Computed values

RuPdSi₄ (R3̄m, No. 166) / r²SCAN / theoretical electronic band gap 0.00 eV
TaNbCN (R3m, No. 160), neutral O interstitial defect, 28-atom host supercell, chemical potentials taken from the elemental phases / LDA / E_form 0.32 eV
Ba₂SrPt₃Sb₃ (R32, No. 155) / WC / density of electronic states g(E) within roughly 0.4 eV on either side of the Fermi level 0.549 states/eV per atom
CuZn2GaSe4 (R3m), Al substituting for Zn (site 1 of 2), under +1% of biaxial strain in the (0001) plane (on the ordered crystal's own axes), 25% Al / r²SCAN / density of electronic states g(E) within roughly 0.4 eV on either side of the Fermi level 0.302 states/eV per atom
B2 MgAu (Pm-3m), (110) surface, 4.6 Å film / MACE-MPA-0 (machine-learned potential) / surface energy 0.72 J/m²
Na₂TaNbO₆ (C2, No. 5), Hg on the Na site (site 2 of 2), dopant: Hg, 16.7% / PBE / total magnetization of the cell 1 Bohr magnetons / largest single-site spin moment (m_max) 0.330 Bohr magnetons
CuO(101) surface (P4₂/mmc, No. 131), film thickness 7.7 Å / PBE / ⟨dNN⟩ 1.882 angstrom / slab thickness between the outermost nuclei 6.184 angstrom / smallest interatomic separation 1.843 angstrom
Ni3Pb2S2 (R-3m), neutral Pb vacancy (8-fold site), 28-atom cell, from the pure elements / r²SCAN / E_form 1.67 eV